DFT results

Calculations on V_O in a-Ga<sub>2</sub>O<sub>3</sub> (180-atom model no. 4) with HSE06 (relaxed in HSE06) (remark: a learned potential made the glass; not checked against measurements; the RPA puts such levels lower in energy; corrected for the glass's own relaxation) yield an E<sub>C</sub> − ε(+2/0) with each charge state at its lowest-energy site of 0.33 eV.